HfCo8Zn3 in P3m1
functional: r2SCAN+SOC
m_orb(Hf) for M ∥ c: -0.024 Bohr magnetons
orbital moment of Hf for a-axis magnetisation: -0.021 Bohr magnetons

Cu2F6Y in #12
functional: r2SCAN
mean atomic volume: 14 Å³ per atom

YZn4Si2 in Cmmm
functional: r2SCAN
remark: elastically unstable
C11: 187 GPa
C12: 54.8 GPa
C13: 42.8 GPa
C22: 177 GPa
C23: 53.1 GPa
C33: 181 GPa

TiFeRuGa in I-4m2
functional: r2SCAN
net magnetization: 0.0 μB per atom